Calculated properties

Within hybrid DFT (HSE06), Br substituting for C in Sc4C3 [I-43d] (1 in 12) (remark: doubtful: the moment doesn't fit the electron count, so bands are partly filled on this k-mesh) is found to have a theoretical width of the largest electronic gap close to E$_F$ of 0.356 eV, a theoretical occupied-unoccupied gap of 0.000 eV, a total magnetic moment per cell of 2.25 μB and a largest single-site spin moment (m$_{max}$) of 0.250 μB.
A neutral vacant H site (site 3 of 3) in NaBH$_3$ [#2] (supercell size: 60 atoms) was studied in hybrid DFT (HSE06), where its theoretical width of the largest electronic gap close to E$_F$ equals 2.469 eV, its theoretical occupied-unoccupied gap equals 2.469 eV, its total magnetic moment per cell equals 1 μB and its largest single-site spin moment (m$_{max}$) equals 0.111 μB.
Within LC-ωPBE, BaRuO4F [C2/m] (remark: doubtful) is found to have a theoretical width of the largest electronic gap close to E$_F$ of 7.102 eV and a theoretical occupied-unoccupied gap of 7.102 eV.
Sb at the Te position (site 2 of 2) in Cd$_3$SeTe$_2$ [#186] (substitution level 1/12) was studied in hybrid DFT (HSE06) (remark: doubtful), where its theoretical width of the largest electronic gap close to E$_F$ equals 0.759 eV.
Neutral antisite Ga on the In sublattice in GaInPSb [#24] (supercell size: 32 atoms) was studied in HISS+SOC, where its theoretical width of the largest electronic gap close to E$_F$ equals 1.132 eV and its theoretical occupied-unoccupied gap equals 1.132 eV.
Within HSEsol, a neutral vacant Cd site (next to 2 F and 4 O) in Cd$_5$B$_3$O$_9$F [#8] (supercell size: 36 atoms) is found to have a theoretical width of the largest electronic gap close to E$_F$ of 2.757 eV, a theoretical occupied-unoccupied gap of 0.089 eV, a total magnetic moment per cell of 2 μB and a largest single-site spin moment (m$_{max}$) of 0.379 μB.
Neutral Li in an interstitial position in beta-CaB$_2$H$_8$ [#84] (supercell size: 44 atoms) was studied in DFT (PBEsol), where its theoretical width of the largest electronic gap close to E$_F$ equals 4.548 eV and its theoretical occupied-unoccupied gap equals 0.000 eV.
Within DFT-LDA, MgPbF6 [R-3] is found to have a theoretical width of the largest electronic gap close to E$_F$ of 4.689 eV and a theoretical occupied-unoccupied gap of 3.037 eV.